First-principles data

Crystal	Space group	Case	Method	Remark	Result	expt.
RbPbI2Br	Pmmm, #47	at a pressure of 1.5 GPa	r²SCAN	-	hole effective mass m_h* harmonically averaged over directions 0.369 m_0	-
SbNbTe4	P-6m2, #187	-	LDA	-	cell volume per atom 26.9 Å^3/atom	-
BiMn2VO7	Cm	-1% biaxial strain in the (001) plane	MACE-MPA-0 (machine-learned potential)	-	E_strained − E_unstrained 1.523 meV atom⁻¹; mean in-plane stress σ_∥ (positive = tensile) -1.926 GPa	-
Mn2SeTe	P-6m2	-0.5% biaxial strain in the (11-20) plane	GGA-PBE	-	cell volume per atom 21.0 Å^3/atom	-
Ca2Mg4SbBi3	P3m1, #156	-	LDA	doubtful: it includes the strain energy of another functional's geometry	ΔH_f -0.64 eV/atom	-
ZrGeSiO6	P2, #3	-	LDA	doubtful: it includes the strain energy of another functional's geometry	ΔH_f -2.77 eV/atom	-
Pd4SnN4	P-43m, #215	-	GGA-PBEsol	-	ΔH_f 1.02 eV/atom	-
TaAl	P4/mmm	-	vdW-DF-cx	-	calculated bandgap energy 0.00 eV	TaAl (phase not stated): band gap 0 eV (metallic, no gap)
InBSb2	P3m1, #156	-	PET-OMat-S (machine-learned potential)	without LO-TO splitting	highest-frequency Γ mode without LO–TO splitting 484 cm⁻¹	-
MgS	P63mc, #186	-	r²SCAN+D3(BJ)	-	ε_s 6.2	MgS (rock salt, Fm-3m): static permittivity 11
ZrHfO4	P-4m2, #115	(001) in-plane biaxial strain of -1%	GGA-PBE	-	cell volume per atom 11.3 Å^3/atom	-
CuAu-ordered AlGaAs2	-	-	LDA	without LO-TO splitting	highest-frequency Γ mode without LO–TO splitting 376 cm⁻¹	-
Ti2PdZn	P4/mmm	+2% biaxial strain in the (001) plane, other dimensions held	MACE-MPA-0 (machine-learned potential)	-	minimum optical phonon frequency ω_min at the Γ point (imaginary modes negative) 102.6 cm⁻¹	-
In5AgTe3	P-62m, #189	-	GGA-PBEsol	-	mean density of states in a window of roughly ±0.2 eV centred on E_F 0.363 states/eV per atom	-
CsYNi4As4	C2/m	-	MACE-MPA-0 (machine-learned potential)	-	bulk modulus K 44 GPa	-
RbH2PO3Te	Cm, #8	-	GGA-PBEsol	-	bulk modulus K 20 GPa	-